First-principles data

r2SCAN+rVV10 with HSE06 band edges gives 1L-WTe$_2$/1L-BiITe (remark: unreliable, as it has next to no gap; this method failed a lab check: barrier for holes) an E$_v$(bottom layer) - E$_v$(top layer) of -1.02 eV. r2SCAN+rVV10 with HSE06 band edges predicts that 1L-PtSeTe/1L-Mo$_{0.5}$W$_{0.5}$S$_2$ (remark: this method failed a lab check: barrier for holes) has an E$_v$(bottom layer) - E$_v$(top layer) of -1.15 eV.